DFT results

- cubic PdZn<sub>2</sub> (Fm-3m): DFT (LDA) enthalpy of formation -0.19 eV atom⁻¹